Calculated properties

crystal & space group & functional & remark & enthalpy of mixing ΔH_mix from the R-3m end members CuNiO₂ and CuAlO₂ [meV/atom] & Poisson's ratio (Voigt–Reuss–Hill average) & aggregate compressional wave velocity VP [km s⁻¹] & transverse sound velocity vt of the polycrystalline aggregate [km s⁻¹] & elastic-constant Debye temperature TD [K] \\
\hline
Cu3Al2NiO6 & C2/m & DFT (PBEsol) & doubtful: it relaxed to a cell whose proportions differ from the given one's by over 8% & 4.338 & 0.379 & 6.628 & 2.929 & 457.3 \\